{"compound": "Rb₂Al₂Sb₃", "space_group": "#12", "method": "r²SCAN+rVV10", "shear modulus [GPa]": 13, "Young's modulus [GPa]": 34}
{"compound": "Ni₂Ga₂Ge", "space_group": "#164", "method": "r2SCAN", "volume [Å³/atom]": 13.7}
{"compound": "LaW₄O₁₂", "space_group": "#229", "method": "r²SCAN+U", "remark": "the magnetic order is undecided", "largest atomic moment [μB]": 0.09, "magnetisation [T]": 0.03, "size of the spin polarisation at Fermi level [%]": 9, "lead of parallel spins over the best other order [meV per magnetic atom]": 2}
{"compound": "Ca₂Cu", "space_group": "#62", "method": "optB88-vdW", "density [g/cm³]": 2.71, "energy above competing phases [meV/atom]": 0, "states at Fermi level [per eV per atom]": 0.74}
{"compound": "V₅O₁₂", "space_group": "#14", "method": "r²SCAN+U", "bulk modulus [GPa]": 48}
{"compound": "La3O3Se", "space_group": "C2/m", "method": "r2SCAN", "density [g/cm³]": 5.92, "energy above competing phases [meV/atom]": 86, "cohesive energy [eV/atom]": 6.48}
{"compound": "Sc₃Rh₄Ga", "space_group": "#166", "method": "r2SCAN", "volume [Å³/atom]": 15.7}
{"compound": "AgMg₂InS₄", "space_group": "#8", "method": "DD-RSH-CAM with spin-orbit coupling", "calculated band gap [eV]": 2.51}
{"compound": "Gd₃AlO₆", "space_group": "#36", "method": "r²SCAN+rVV10", "density [g/cm³]": 7.31, "energy above competing phases [meV/atom]": 20, "cohesive energy [eV/atom]": 7.07}
{"compound": "(121)-oriented Zr₃Fe₄Ge₄ surface", "space_group": "#71", "method": "RPBE", "adsorption energy of O by RPBE [eV]": -1.649}
{"compound": "In₂CrTe₄", "space_group": "#12", "method": "HSE06+D3", "remark": "the magnetic order is undecided", "largest atomic moment [μB]": 3.66, "magnetisation [T]": 0.00, "lead of parallel spins over the best other order [meV per magnetic atom]": -78}
{"compound": "La₄ScTe₅", "space_group": "#166", "method": "r2SCAN", "shear modulus [GPa]": 24, "Young's modulus [GPa]": 64}
{"compound": "KAsBr₄", "space_group": "#15", "method": "r²SCAN+rVV10", "density [g/cm³]": 3.73, "energy above competing phases [meV/atom]": 33, "cohesive energy [eV/atom]": 2.61}
{"compound": "CaY₂Te₄", "space_group": "#10", "method": "DD-r²SCANH with spin-orbit coupling", "calculated band gap [eV]": 1.33}
{"compound": "(111)-oriented Hf₂Ir₆H surface", "space_group": "#225", "method": "r2SCAN", "work function [eV]": 4.93}
{"compound": "ordered Mg₀.₅Cd₀.₅Se", "space_group": "#122", "system": "neutral Mg vacancy (V_Mg)", "method": "r²SCAN+rVV10", "change of the net moment by a vacancy [μB]": 0.00}